Cu2BiS3 (copper bismuth sulfide) [No. 14], +1.5% axial strain in the [100] direction by PBEsol => V/N 21.1 Å^3/atom
InAlPBi [R3m], -3% biaxial strain in the (0001) plane by LDA (remark: doubtful) => density of states within about 0.2 eV of the Fermi energy 0.026 states/eV per atom